DFT results

crystal	space group	theory	result
perovskite CdVO3	#62	r2SCAN	formation energy per atom -2.08 eV per atom
rhombohedral Sr6BiAl(BO3)6	#148	r2SCAN	bulk modulus K 89 GPa
BiSc6S4	Cmcm	r2SCAN	formation energy per atom -1.71 eV per atom
monoclinic ditellurium pentoxide (Te2O5)	#4	r²SCAN+rVV10	bulk modulus K 56 GPa
orthorhombic Y2Co2SiC	#71	r2SCAN	total magnetic moment per atom 0.00 Bohr magnetons per atom
cubic Ni2HfSi	#225	r2SCAN	total magnetic moment per atom 0.00 Bohr magnetons per atom
C15 CaIr2	#227	r2SCAN	total magnetic moment per atom 0.15 Bohr magnetons per atom
Sr2BN2F	Pnma	HSE06	calculated smallest direct gap 3.74 eV